formula & symmetry & case & method & remark & result \\
\hline
process SiBr$_3$I(g) + e⁻ → SiBr$_2$I(g) + Br⁺(g) + 2e⁻ & - & - & B2GP-PLYP-D3(BJ)//ωB97X-D3(BJ) & not checked against measurements & thermodynamic energy threshold E$_{thr}$ at 0 K 15.32 eV \\
model native CuO_x surface (Cu$_2$O(100), 5.6 bridge-bonded OH per nm²) relative to a model SiOCH surface (methylated amorphous SiO$_2$, 2.8 Si-CH$_3$ and 1.4 OH per nm²) & - & initial uptake of bis(ethylcyclopentadienyl)ruthenium after the inhibitor acetic acid (100 Pa; a full layer wherever it stays), under 10 Pa of precursor & transition-state theory on HSE06-D3(BJ)//r2SCAN+rVV10 (no better than guessing on published processes) & r2SCAN+rVV10 missed its lab check on sticking probabilities; first steps on ideal surfaces, not a film's selectivity; one patch of a glass that a learned potential made; the limits are for a further step that takes 1 s or no time; the slab may have a lower form; this approach missed its lab check on selectivity; uptake on oxidised Cu is rough & lower limit of the base-10 logarithm of the rate of uptake on oxidised Cu relative to that on SiOCH at 150 °C -19.4; lower limit of the base-10 logarithm of the rate of uptake on oxidised Cu relative to that on SiOCH at 250 °C -19.1; lower limit of the base-10 logarithm of the rate of uptake on oxidised Cu relative to that on SiOCH at 350 °C -18.7; upper bound of the log10 uptake-rate ratio of oxidised Cu to SiOCH at 150 °C -12.1; upper bound of the log10 uptake-rate ratio of oxidised Cu to SiOCH at 250 °C -10.7; upper bound of the log10 uptake-rate ratio of oxidised Cu to SiOCH at 350 °C -9.4 \\
low-density amorphous InGaZnO$_4$ (5.53 g/cm³) & - & Zn atom (bonded to 4 O at 1.96 to 2.06 Å), pristine structure from quench run 6 & LAK on r2SCAN geometries & such values missed their lab check; a learned potential made the glass & nuclear quadrupole coupling constant C_Q of ⁶⁷Zn 23.1 MHz \\
surface reaction HCO_ads → CH_ads + O_ads on single-crystal Mo(321) & - & - & rev-vdW-DF2 & not checked against measurements & reaction energy for separately adsorbed reactants and products -1.60 eV \\
tetragonal (P42/nmc) Hf0.5Zr0.5O2 with Te on 12.5% of the cation sites & - & stress-free, one quasi-random Hf14Zr14Te4O64 cell & DFT-HSE06 & the same calculation in r2SCAN+rVV10 missed its lab check; the tetragonal cell is distorted, and is tetragonal only on average; the cell is held, and may deform if free; functionals disagree widely & mean static relative permittivity at constant strain 28.2; smallest principal component of the clamped static dielectric tensor 21.5; median principal value of the static relative permittivity tensor, constant strain 27.6; maximum principal static dielectric constant, strain-clamped 35.4 \\
dissociative electron attachment to gas-phase CFBr$_2$ yielding CBr$_2$⁻ + F & - & - & B2GP-PLYP-D3(BJ)//ωB97X-D3(BJ) & not checked against measurements & thermodynamic energy threshold E$_{thr}$ at 0 K 2.28 eV \\
cubic strontium titanate & - & F interstitial, under the most favourable growth conditions for the dopant, Δμ_F = -3.27 eV relative to the elemental phase & r2SCAN with HSE06 band edges & a lower state may be missing; not checked against measurements & E$_f$(q = +1, E$_F$ = E$_{VBM}$) 0.84 eV; E$_f$(q = 0, E$_F$ = E$_{VBM}$) 3.43 eV; E$_f$(q = -1, E$_F$ = E$_{VBM}$) 4.72 eV; defect formation energy with E$_F$ halfway between the VBM and CBM 2.51 eV \\
α-cristobalite SiO$_2$(101) with 4.9 Q3 silanols (single Si-OH) per nm² & - & reaction O-AlMe(OiPr)* + H2O → O-Al(OH)(OiPr)* + CH4 (co-reactant's ligand exchange; following O-H* + AlMe2(OiPr) → O-AlMe(OiPr)* + CH4; the grafted Al is bonded to one O and one OH of the surface), 1.63 nm² slab cell & ωB97M-V//r2SCAN+rVV10 with a CCSD(T) cluster correction & not checked against measurements & pre-reaction adsorption energy, negative when bound -0.80 eV; energy of reaction between isolated reactants and isolated products -1.47 eV; pre-desorption reaction energy, from separated reactants to adsorbed products -1.64 eV; desorption energy of the gaseous product 0.17 eV \\
gaseous LaMe3 & - & name: trimethyllanthanum & ωB97M-V//ωB97X-D3(BJ) & not checked against measurements & vertical ionization energy 8.21 eV; AIE 7.32 eV; VEA 0.53 eV; adiabatic electron affinity E$_{ea}$ 0.58 eV; first VDE of the corresponding monoanion 0.64 eV \\
reaction of adsorbed NH$_3$ with adsorbed Cl to produce adsorbed NH$_2$ and HCl on the Mo/N-terminated (001) surface of β-Mo$_2$N & - & - & harmonic transition-state theory on r2SCAN+rVV10//rev-vdW-DF2 & the same calculation in rev-vdW-DF2 missed its lab check on barriers & log10 of the reverse rate constant in s⁻¹ at 300 °C, per site at unit coverages 12.2 \\
PtAl$_2$ (platinum dialuminide) & Fm-3m & O trapped at a vacancy of Pt, O at a site neighboring 3 Al & DFT-r2SCAN & - & Bader charge on O -1.77 e; oxygen atomic volume V from Bader partitioning 16.5 Å³ \\
surface reaction H$_2$O$_2$_ads → OOH_ads + H_ads on single-crystal Rh(111) & - & - & harmonic transition-state theory on optB88-vdW//rev-vdW-DF2 & the same calculation in rev-vdW-DF2 missed its lab check on barriers; only an estimate, as no saddle converged; further bonds break past the saddle & log10 k$_f$(200 °C) in s⁻¹ 8.6; log10 k$_f$(300 °C) in s⁻¹ 9.2; log10 k$_f$(400 °C) in s⁻¹ 9.6; log10 of the reactive sticking coefficient at 300 °C -0.8 \\
Rh5Ga2As & Pbam & r2SCAN structure, axes c < a < b & PBEsol + Boltzmann transport with a constant mean free path & not checked against measurements & relative resistivity change in a transverse magnetic field (orbital effect, averaged over three axes, B times mean free path of 100 T nm) 2.4 %; relative resistivity change in a transverse magnetic field (orbital effect, averaged over three axes, B times mean free path of 1000 T nm) 55 %; orbital LMR at B × MFP = 100 T nm (mean of three axes) 1.2 %; orbital LMR at B × MFP = 1000 T nm (mean of three axes) 23 % \\
HI on 2×1-reconstructed Si$_{0.5}$Ge$_{0.5}$(100) with both atoms of each dimer capped by one H & - & undissociated, 0.82 molecules/nm² & rev-vdW-DF2//r2SCAN+rVV10 & not checked against measurements; one random arrangement of the alloy & adsorption energy E$_{ads}$ (negative = exothermic) -0.20 eV \\
amorphous indium gallium oxide (In:Ga = 1:2 in atomic ratio) with interstitial fluorine & - & Fermi energy at E$_C$, chemical potential set by ½F$_2$ & HSE06 (relaxed in HSE06) & a learned potential made the glass; not checked against measurements & standard deviation of the formation energy over sites, charge state -1 0.28 eV \\
the reaction Co(C2H4)Cl* → CoCl* + C2H4* on Co(0001) & - & - & RPBE//rev-vdW-DF2 & this method puts whole depositions too far uphill & reaction energy for separately adsorbed reactants and products -0.08 eV \\
an adlayer of atomic P on Cu(111) & - & 0.9 nm² cell & rev-vdW-DF2 & - & average formation energy per adsorbed species at 1.1 per square nanometre, relative to PH$_3$ and H$_2$ in the gas phase -0.48 eV; average formation energy per adsorbed species at 4.4 per square nanometre, relative to PH$_3$ and H$_2$ in the gas phase -0.67 eV; average formation energy per adsorbed species at 6.7 per square nanometre, relative to PH$_3$ and H$_2$ in the gas phase -0.67 eV; average formation energy per adsorbed species at 8.9 per square nanometre, relative to PH$_3$ and H$_2$ in the gas phase -0.66 eV; average formation energy per adsorbed species at 11.1 per square nanometre, relative to PH$_3$ and H$_2$ in the gas phase -0.61 eV; average formation energy per adsorbed species at 13.3 per square nanometre, relative to PH$_3$ and H$_2$ in the gas phase -0.58 eV \\
Si-N bond scission by aqueous HF in Si(NHSiH$_3$)$_2$(NH$_2$)-NH$_2$ (a model cluster for Si3N4) & - & 3 extra explicit H2O, [etchant] = 1 M, associative pathway & ωB97M-V/C-PCM//B3LYP-D4 & this method missed its lab check; ωB97M-V's Si-N barriers are far below those from measured etch rates & largest free energy barrier at 25 °C measured from the reactants or any preceding minimum 26.2 kJ mol⁻¹; log10 of the reaction rate per bond in 1/s from the Eyring equation at 25 °C with 1 M etchant 8.2 \\
cassiterite (tin dioxide) & - & Mg-on-Sn substitution, charge -1, spin 1/2, about Cs symmetry, nucleus: Sn with 6 O at 1.99 to 2.17 Å, 2.17 Å from the atom with the most spin & PBEsol on HSE06 geometries & the isotropic part lacks core polarization & isotropic ¹¹⁹Sn hyperfine coupling constant A$_{iso}$ 152 MHz; axial component b of the tin-119 hyperfine tensor (A∥ = A$_{iso}$ + 2b) 3.84 MHz \\
the aqueous cleavage of the Si-H bond of Si(OSiH3)3-H (a cluster model of silicon's native oxide) by HCl & - & 3 further explicit waters, etchant at 1 mol/L, its parts already together, direct path with no adduct & LC-ωPBE-D3(BJ)/SMD//B3LYP-D4 & this method missed its lab check; the change with temperature is unreliable & base-10 logarithm of the per-bond Eyring rate in s⁻¹ at 80 °C and a pre-associated etchant concentration of 1 mol L⁻¹ -7.9 \\
bare Ru(0001) & - & reaction [C5H14NSi]* + Hf(OtBu)4 → OtBu* + [C5H14NSi]Hf(OtBu)3* (Hf(OtBu)4 = tetrakis(tert-butoxo)hafnium) at a full inhibitor layer of (dimethylamino)trimethylsilane (bound by SiMe3(NMe2) → SiC5H14N* + ½ H2; 1.9 per nm²), 1.57 nm² cell, gas at 10 Pa & transition-state theory on rev-vdW-DF2//r2SCAN+rVV10 & not checked against measurements; a structure isn't fully relaxed; from a constrained structure, not a true saddle; the final products' energy is unknown; with estimated vibrations & log10(r$_{net}$ / s⁻¹) per site at 150 °C, competing reactions neglected -32.4; log10(r$_{net}$ / s⁻¹) per site at 250 °C, competing reactions neglected -27.3; log10(r$_{net}$ / s⁻¹) per site at 350 °C, competing reactions neglected -23.7 \\
the gas-phase dissociation SiHFClBr → SiHClBr + F & - & - & PBE0-D3(BJ)//ωB97X-D3(BJ) & not checked against measurements & energy required to break the bond at T = 0 K 6.30 eV \\
gas-phase reaction SiH3(NsBu2) → SiH3 + NsBu2 & - & - & a collision-limit estimate on ωB97M-V//PBE0-D3(BJ) & not checked against measurements & log₁₀ of the upper-bound high-pressure-limit rate coefficient in s⁻¹ at 200 °C -21.6; log₁₀ of the upper-bound high-pressure-limit rate coefficient in s⁻¹ at 300 °C -14.5; log₁₀ of the upper-bound high-pressure-limit rate coefficient in s⁻¹ at 400 °C -9.5 \\
diamond cubic Si & Fd-3m & Ag on Si's site next to interstitial H, charge +1, spin 1/2, about C1 symmetry, nucleus: Si with 4 Si at 2.33 to 2.36 Å, 6.14 Å from the atom with the most spin & DD-PBE0 on HSE06 geometries & the isotropic part lacks core polarization & isotropic part of the ²⁹Si hyperfine tensor -7.11 MHz; ²⁹Si anisotropic HFCC A$_{aniso}$ (A∥ = A$_{iso}$ + 2A_aniso) -3.97 MHz \\
electron-impact fragmentation of SiCl$_3$(NSi$_2$H$_6$) gas into the cation SiCl$_2$(NSi$_2$H$_6$)⁺ and the atomic anion Cl⁻ & - & - & PBE0-D3(BJ)//ωB97X-D3(BJ) & not checked against measurements & thermodynamic energy threshold E$_{thr}$ at 0 K 8.11 eV \\
ion-pair channel e⁻ + Sn(SiH$_3$)$_3$(g) → Sn(SiH$_3$)$_2$⁺(g, rearranged) + SiH$_3$⁻(g) + e⁻ & - & - & ωB97M-V//ωB97X-D3(BJ) & not checked against measurements & thermodynamic energy threshold E$_{thr}$ at 0 K 7.92 eV \\
antiparallel PtS$_2$ homobilayer with the stacking sequence AbC AcB & - & strain: -2% biaxial, stacking order: bottom → top, anions: uppercase & DFT (LDA) & not checked against measurements & interlayer distance between facing atomic planes 2.691 Å; electrostatic potential offset between vacuum plateaus (top minus bottom) 137.6 mV; rigid-layer shear mode frequency 22.3 cm⁻¹; interlayer breathing mode frequency in the rigid-layer approximation 31.4 cm⁻¹; avg. ESP at upper-layer atoms minus avg. ESP at lower-layer atoms 127.8 mV \\
MoF$_6$(a) → MoF$_5$(a) + F(a) on the Si-terminated (112) face of the tetragonal polymorph of MoSi$_2$ & - & - & harmonic transition-state theory on rev-vdW-DF2 & this method missed its lab check on barriers; the saddle is mainly another motion than the bond's breaking & log10 k$_f$(200 °C) in s⁻¹ 9.2; log10 k$_f$(300 °C) in s⁻¹ 9.8; log10 k$_f$(400 °C) in s⁻¹ 10.2; log10 of the reverse rate constant in s⁻¹ at 300 °C, per site at unit coverages 0.4; log10 of the reactive sticking coefficient at 300 °C 0.0 \\
reaction Ru(chd)(CO)3* → Ru(chd)(CO)2* + CO* on Al-terminated RuAl(100) & - & chd: 1,3-cyclohexadiene & harmonic transition-state theory on optB88-vdW//rev-vdW-DF2 & the same calculation in rev-vdW-DF2 missed its lab check on barriers; an adsorbed state has a lower form, perhaps behind a barrier; DFT didn't follow the whole path & log10 k$_f$(200 °C) in s⁻¹ 8.6; log10 k$_f$(300 °C) in s⁻¹ 9.2; log10 k$_f$(400 °C) in s⁻¹ 9.6 \\
BN (boron nitride) & P6$_3$/mmc & (10-10)-oriented surface, layered hexagonal structure, 17.3 Å slab, relaxed in the 1×1 cell, cut between atomic planes 1.44 Å apart, with B and N outermost on both sides, for the outermost N atom & r2SCAN+rVV10 & - & outward displacement from the ideal bulk position -0.29 Å; lateral atomic relaxation from the bulk-truncated position 0.90 Å; partial charge from Bader analysis -2.27 e; nearest N–B separation 1.449 Å \\
Ge(100)-p(2×2) (bare surface, buckled dimers) & - & SiCl4 adsorbed, lateral cell area: 1.28 nm² & r2SCAN+rVV10 & - & non-dissociative adsorption energy (negative if bound) -0.44 eV \\
gallium zinc oxide (amorphous, 1 Ga per 2 Zn) & - & Zn atom (bonded to 4 O at 1.89 to 2.04 Å), pristine structure from quench run 1 & HSE06 on r2SCAN geometries & such values missed their lab check; a learned potential made the glass & nuclear quadrupole coupling constant C_Q of ⁶⁷Zn 22.8 MHz \\